Calculated properties

According to r2SCAN+rVV10, the reaction O-H* + InMe3 → O-InMe2* + CH4 (first ligand exchange) on amorphous Al₂O₃ with 7.2 OH/nm² (1.11 nm² cell) (remark: one patch of a glass that a learned potential made) has a new In-O bond length in the product of 2.23 Å.